Computed values

| crystal | case | method | remark | result |
|---|---|---|---|---|
| polar orthorhombic (Pca21) ZrO2 with Y on 12.5% of the cation sites and compensating vacancies on 3.12% of the O sites, with the dopants filling adjacent cation planes in turn, normal to the polar phase's b axis | zero stress, Zr28Y4O62 supercell, single domain, axis 1 ∥ long axis, axis 3 ∥ P (fluorite reference) | r2SCAN+rVV10 | not checked against measurements; the polar phase is strongly distorted; functionals disagree widely | piezoelectric strain coefficient d33 -0.1 pm/V; piezoelectric strain coefficient d33,f of a laterally clamped film, along c -0.85 pm/V |
| polar o-ZrO2 with 12.5% of the cations replaced by Sc and 3.12% of the O sites left vacant as compensation | zero stress, single Zr28Sc4O62 SQS, single domain, axis 1 ∥ long axis, axis 3 ∥ P (fluorite reference) | r2SCAN+rVV10 | not checked against measurements; the polar phase is strongly distorted; functionals disagree widely | piezoelectric strain coefficient d33 0.8 pm/V; piezoelectric strain coefficient d33,f of a laterally clamped film, along c 0.30 pm/V |
| polar orthorhombic (Pca21) ZrO2 with Mg on 6.25% of the cation sites and compensating vacancies on 3.12% of the O sites | stress-free, one quasi-random Zr30Mg2O62 cell, single domain, axis 1 the long one and 3 along the polarization as counted from fluorite | r2SCAN+rVV10 | not checked against measurements | piezoelectric strain coefficient d33 -0.7 pm/V; piezoelectric strain coefficient d31 4.3 pm/V; piezoelectric strain coefficient d32 -5.0 pm/V; piezoelectric strain coefficient d15 1.4 pm/V; piezoelectric strain coefficient d24 15.4 pm/V; piezoelectric strain coefficient d33,f of a laterally clamped film, along c -1.40 pm/V |
| Ga-La co-doped wurtzite AlN with 16.7% Ga and 16.7% La on the cation sites | zero stress, single Al32Ga8La8N48 SQS, monodomain state | LDA | the same calculation in r2SCAN+rVV10 missed its lab check | piezoelectric strain coefficient d33 6.6 pm/V; piezoelectric strain coefficient d31 -3.2 pm/V; piezoelectric strain coefficient d15 -7.8 pm/V; piezoelectric strain coefficient d33,f of a laterally clamped film, along c 4.34 pm/V |
| polar Pca2₁ phase of ZrO2 with 6.25 cat.% In and 6.25 cat.% Nb | zero stress, single Zr28In2Nb2O64 SQS, single domain, axis 1 ∥ long axis, axis 3 ∥ P (fluorite reference) | LDA | not checked against measurements | piezoelectric strain coefficient d33 -3.4 pm/V; piezoelectric strain coefficient d31 -1.9 pm/V; piezoelectric strain coefficient d32 -2.5 pm/V; piezoelectric strain coefficient d15 -2.4 pm/V; piezoelectric strain coefficient d24 9.3 pm/V; piezoelectric strain coefficient d33,f of a laterally clamped film, along c -4.92 pm/V |
| wurtzite GaN with Zn on 12.5% of the cation sites and Sn on 12.5% of the cation sites | stress-free, one quasi-random Ga36Zn6Sn6N48 cell, single domain | r2SCAN | the same calculation in r2SCAN+rVV10 missed its lab check | piezoelectric strain coefficient d33 3.4 pm/V; piezoelectric strain coefficient d31 -1.7 pm/V; piezoelectric strain coefficient d15 -3.6 pm/V; piezoelectric strain coefficient d33,f of a laterally clamped film, along c 2.46 pm/V |
| polar Pca2₁ phase of HfO2 with 12.5 cat.% Ga and 12.5 cat.% Nb | zero stress, single Hf24Ga4Nb4O64 SQS, single domain, axis 1 ∥ long axis, axis 3 ∥ P (fluorite reference) | PBEsol | not checked against measurements; uncertain, as one strain is very soft; functionals disagree widely | piezoelectric strain coefficient d33 -1.8 pm/V |
| cation–anion codoped Pca2₁ HfO2 (La on 6.25% of cation sites, F on 3.12% of anion sites) | zero stress, single Hf30La2O62F2 SQS, single domain, axis 1 ∥ long axis, axis 3 ∥ P (fluorite reference) | HSE06 | not checked against measurements | piezoelectric strain coefficient d33 -1.9 pm/V; piezoelectric strain coefficient d31 -5.4 pm/V; piezoelectric strain coefficient d32 -0.9 pm/V; piezoelectric strain coefficient d15 -4.8 pm/V; piezoelectric strain coefficient d24 6.2 pm/V; piezoelectric strain coefficient d33,f of a laterally clamped film, along c -3.49 pm/V |
| wurtzite AlN with Er on 41.7% of the cation sites | stress-free, one quasi-random Al28Er20N48 cell, single domain | HSE06 | the same calculation in r2SCAN+rVV10 missed its lab check | piezoelectric strain coefficient d33 23.8 pm/V; piezoelectric strain coefficient d31 -10.1 pm/V; piezoelectric strain coefficient d15 -4.3 pm/V; piezoelectric strain coefficient d33,f of a laterally clamped film, along c 11.26 pm/V |
| lanthanum- and gallium-doped Pca2_1 ZrO2 with the two dopants on 3.12% and 3.12% of the cation sites respectively and 1.56% of the O sites vacant for charge compensation | zero stress, single Zr30LaGaO63 SQS, single domain, axis 1 ∥ long axis, axis 3 ∥ P (fluorite reference) | LDA | not checked against measurements | piezoelectric strain coefficient d33 -4.8 pm/V; piezoelectric strain coefficient d31 -0.2 pm/V; piezoelectric strain coefficient d32 -3.9 pm/V; piezoelectric strain coefficient d15 -1.5 pm/V; piezoelectric strain coefficient d24 7.2 pm/V; piezoelectric strain coefficient d33,f of a laterally clamped film, along c -6.21 pm/V |
| wurtzite GaN with 4.17% of the anions replaced by P | Ga48P2N46 supercell, zero stress, monodomain | r2SCAN | the same calculation in r2SCAN+rVV10 missed its lab check | piezoelectric strain coefficient d33 2.4 pm/V; piezoelectric strain coefficient d31 -1.2 pm/V; piezoelectric strain coefficient d15 -2.7 pm/V; piezoelectric strain coefficient d33,f of a laterally clamped film, along c 1.80 pm/V |
| polar o-Hf0.5Zr0.5O2 with 9.38% of the cations replaced by Mn and 4.69% of the O sites left vacant as compensation | zero stress, single Zr15Hf14Mn3O61 SQS, single domain, axis 1 ∥ long axis, axis 3 ∥ P (fluorite reference) | LDA | not checked against measurements; the gap is narrow, which makes responses unsure | piezoelectric strain coefficient d33 -3.4 pm/V; piezoelectric strain coefficient d31 4.7 pm/V; piezoelectric strain coefficient d32 -4.0 pm/V; piezoelectric strain coefficient d15 5.1 pm/V; piezoelectric strain coefficient d24 16.6 pm/V; piezoelectric strain coefficient d33,f of a laterally clamped film, along c -3.25 pm/V |
| hexagonal wurtzite AlN containing lanthanum on 16.7% of cation sites, arranged as whole columns along [0001] | Al40La8N48 supercell, zero stress, monodomain | r2SCAN+rVV10 | this method missed its lab check | piezoelectric strain coefficient d33 3.5 pm/V; piezoelectric strain coefficient d31 -1.9 pm/V; piezoelectric strain coefficient d15 -6.6 pm/V; piezoelectric strain coefficient d33,f of a laterally clamped film, along c 2.46 pm/V |
| wurtzite Al0.83Sc0.17N with In on 4.17% of the cation sites | stress-free, one quasi-random Al38Sc8In2N48 cell, single domain | r2SCAN+rVV10 | this method missed its lab check | piezoelectric strain coefficient d33 9.7 pm/V; piezoelectric strain coefficient d31 -3.8 pm/V; piezoelectric strain coefficient d15 -3.0 pm/V; piezoelectric strain coefficient d33,f of a laterally clamped film, along c 6.37 pm/V |
| Si/C co-substituted wurtzite AlN (2.08% of cation sites Si, 2.08% of anion sites C) | zero stress, single Al47SiCN47 SQS, monodomain state | PBEsol | the same calculation in r2SCAN+rVV10 missed its lab check | piezoelectric strain coefficient d33 6.0 pm/V; piezoelectric strain coefficient d31 -2.5 pm/V; piezoelectric strain coefficient d15 -3.0 pm/V; piezoelectric strain coefficient d33,f of a laterally clamped film, along c 4.48 pm/V |
| wz-Al0.67Sc0.33N with O impurities on 6.25% of anion lattice sites, compensated by vacancies on 2.08% of cation lattice sites | zero stress, single Al31Sc16N45O3 SQS, monodomain state | r2SCAN | the same calculation in r2SCAN+rVV10 missed its lab check | piezoelectric strain coefficient d33 18.6 pm/V; piezoelectric strain coefficient d31 -6.6 pm/V; piezoelectric strain coefficient d15 -2.4 pm/V; piezoelectric strain coefficient d33,f of a laterally clamped film, along c 10.92 pm/V |
| w-AlN:Y with Y at 4.17% of cation sites | zero stress, single Al46Y2N48 SQS, monodomain state | r2SCAN+rVV10 | this method missed its lab check | piezoelectric strain coefficient d33 6.1 pm/V; piezoelectric strain coefficient d31 -2.5 pm/V; piezoelectric strain coefficient d15 -3.1 pm/V; piezoelectric strain coefficient d33,f of a laterally clamped film, along c 4.47 pm/V |
| Ca-Ta co-doped wurtzite GaN with 33.3% Ca and 16.7% Ta on the cation sites | zero stress, single Ga24Ca16Ta8N48 SQS, monodomain state | LDA | the same calculation in r2SCAN+rVV10 missed its lab check; uncertain, as one strain is very soft; functionals disagree widely | piezoelectric strain coefficient d33 29.1 pm/V |
| wurtzite ZnO doped with In (4.17% of cation sites), charge-compensated by cation vacancies (2.08% of cation sites) | zero stress, single Zn45In2O48 SQS, monodomain state | PBEsol | the same calculation in r2SCAN+rVV10 missed its lab check; the gap is narrow, which makes responses unsure | piezoelectric strain coefficient d33 20.4 pm/V; piezoelectric strain coefficient d31 -8.3 pm/V; piezoelectric strain coefficient d15 -14.0 pm/V; piezoelectric strain coefficient d33,f of a laterally clamped film, along c 10.87 pm/V |
| w-Ga0.75Sc0.25N:Al with Al at 16.7% of cation sites | zero stress, single Ga28Sc12Al8N48 SQS, monodomain state | r2SCAN+rVV10 | this method missed its lab check | piezoelectric strain coefficient d33 9.9 pm/V; piezoelectric strain coefficient d31 -3.9 pm/V; piezoelectric strain coefficient d15 -3.2 pm/V; piezoelectric strain coefficient d33,f of a laterally clamped film, along c 6.30 pm/V |
| wurtzite Al0.75Sc0.25N doped with Si (18.8% of cation sites), charge-compensated by cation vacancies (6.25% of cation sites) | zero stress, single Al24Sc12Si9N48 SQS, monodomain state | LDA | the same calculation in r2SCAN+rVV10 missed its lab check | piezoelectric strain coefficient d33 26.3 pm/V; piezoelectric strain coefficient d31 -8.2 pm/V; piezoelectric strain coefficient d15 -2.1 pm/V; piezoelectric strain coefficient d33,f of a laterally clamped film, along c 16.08 pm/V |
| wurtzite Al0.67Sc0.33N with Ca on 8.33% of the cation sites and O on 8.33% of the anion sites | stress-free, one quasi-random Al28Sc16Ca4N44O4 cell, single domain | LDA | the same calculation in r2SCAN+rVV10 missed its lab check | piezoelectric strain coefficient d33 35.3 pm/V; piezoelectric strain coefficient d31 -13.3 pm/V; piezoelectric strain coefficient d15 -3.6 pm/V; piezoelectric strain coefficient d33,f of a laterally clamped film, along c 15.06 pm/V |
| w-AlN:Yb with Yb at 25% of cation sites | zero stress, single Al36Yb12N48 SQS, monodomain state | r2SCAN | the same calculation in r2SCAN+rVV10 missed its lab check | piezoelectric strain coefficient d33 12.1 pm/V; piezoelectric strain coefficient d31 -5.0 pm/V; piezoelectric strain coefficient d15 -3.4 pm/V; piezoelectric strain coefficient d33,f of a laterally clamped film, along c 7.50 pm/V |
| polar o-Hf0.75Zr0.25O2 with 12.5% of the cations replaced by Al and 3.12% of the O sites left vacant as compensation | zero stress, single Hf21Zr7Al4O62 SQS, single domain, axis 1 ∥ long axis, axis 3 ∥ P (fluorite reference) | r2SCAN | not checked against measurements; uncertain, as one strain is very soft | piezoelectric strain coefficient d33 -7.8 pm/V; piezoelectric strain coefficient d31 -10.2 pm/V; piezoelectric strain coefficient d32 2.0 pm/V; piezoelectric strain coefficient d15 -2.1 pm/V; piezoelectric strain coefficient d24 4.8 pm/V |